DFT results

Within HSE06, Mg₇Sr₆H₂₆ in C2/m is found to have a computed band gap of 3.9 eV.
Within r2SCAN, Pd₇Fe₅ in C2/m is found to have a net moment of 1.5 μB/atom.